{"compound": "second intermediate in the aqueous cleavage of the Si-N bond of SiH2(NH2)-NHSiH3 (a cluster model of hydrogen-rich nitride or polysilazane) by water (helped by H3PO4)", "system": "3 further explicit waters, etchant at 1 mol/L, associative path; at this point: adduct", "method": "ωB97M-V/SMD//B3LYP-D4", "Si-N Wiberg bond order (bond to the leaving group)": 0.43, "central Si atomic charge (IAO) [e]": 1.27, "q_IAO(leaving N) [e]": -0.95, "WBI of the newly formed Si–O bond": 0.67}
{"compound": "Sc₂Ir₅SiB₂", "space_group": "#127", "system": "r2SCAN lattice parameters and atomic positions", "method": "r2SCAN", "Fermi velocity averaged over the Fermi surface [×10⁵ m/s]": 5.17}
{"compound": "substitutional N on the O site in amorphous In-Zn-O (In:Zn = 1:2)", "system": "at an O site with original bond lengths of 1.92, 1.99 and 2.06 Å (Zn–O) and 2.28 Å (In–O)", "method": "r2SCAN", "remark": "a learned potential made the glass; not checked against measurements, and a related check on crystals missed; a single hole may be bound too weakly; one site in one model", "effective two-electron correlation energy (U_eff) [eV]": -0.06}
{"compound": "Sc₂Ni₂Sn", "space_group": "#127", "system": "r2SCAN lattice parameters and atomic positions", "method": "HSE06 + Boltzmann transport with a constant mean free path", "remark": "the same calculation in r2SCAN missed its lab check; the mean Hall coefficient's sign depends on the scattering that is assumed; so anisotropic that a polycrystal's value can lie far from the mean", "ordinary R_H at 295 K (H ∥ a, low-field limit, negative if electron-like) [×10⁻¹⁰ m³/C]": -0.759, "low-field ordinary Hall coefficient R_H at 295 K for B ∥ c [×10⁻¹⁰ m³/C]": -10.3, "direction-averaged ordinary low-field Hall coefficient R_H at 295 K (negative for electrons) [×10⁻¹⁰ m³/C]": -3.94}